{"compound": "tetragonal HgI2 (001)/orthorhombic Cs2P3 (001), coincidence cell 2", "method": "r2SCAN+rVV10", "interfacial work of separation [J m-2]": 0.447, "shortest nearest-neighbour distance across the interface [Å]": 3.44, "interface dipole potential [eV]": 4.37}
{"compound": "Pnnm NiSb2(101) on P21/c As2Se3(010)", "method": "r2SCAN+rVV10", "remark": "this method failed a lab check: work of separation", "interfacial work of separation [J m-2]": 0.416}
{"compound": "monoclinic Al2O3 (100)/orthorhombic RuAs2 (010)", "method": "r2SCAN+rVV10", "interfacial work of separation [J m-2]": 0.612, "shortest nearest-neighbour distance across the interface [Å]": 2.73, "interface dipole potential [eV]": 0.889}
{"compound": "SrO-terminated SrTiO3 (001)–Pd (001) interface", "method": "r2SCAN+rVV10", "remark": "this method failed a lab check: a work of adhesion's change between two substrates", "interfacial work of separation [J m-2]": 1.15, "work of adhesion (capped at twice the metal surface energy) [J m-2]": 1.15, "angle of contact [deg]": 117}
{"compound": "hexagonal Nb3S4 (10-10)/bcc W (100)", "method": "r2SCAN+rVV10", "interfacial work of separation [J m-2]": 2.79, "shortest nearest-neighbour distance across the interface [Å]": 2.36, "contact potential difference Φ(Nb3S4) − Φ(W) [eV]": -0.801}
{"compound": "fcc Au (111)/rhombohedral Bi (0001), coincidence cell 2", "method": "r2SCAN+rVV10", "interfacial work of separation [J m-2]": 1.12, "shortest nearest-neighbour distance across the interface [Å]": 2.76, "contact potential difference Φ(Au) − Φ(Bi) [eV]": 1.05}
{"compound": "hexagonal K3Sb (0001)/hexagonal MoTe2 (0001)", "method": "r2SCAN+rVV10", "interfacial work of separation [J m-2]": 0.335, "shortest nearest-neighbour distance across the interface [Å]": 3.56, "interface dipole potential [eV]": -1.73}
{"compound": "tetragonal SnO2 (100)/orthorhombic LaScO3 (001), coincidence cell 2", "method": "r2SCAN+rVV10", "interfacial work of separation [J m-2]": 2.81, "shortest nearest-neighbour distance across the interface [Å]": 2.02, "interface dipole potential [eV]": 2.11}